DFT results

BiSb3Se6, Vac_Se^0 (site 4 of 6) in a sheet, 20-atom cell
functional: HSE03
remark: doubtful: the step to a band edge, which was taken from another method's bands, may not hold here
calculated max. energy gap near EF: 0.237 eV
calculated energy separation between the highest filled and lowest empty states: 0.000 eV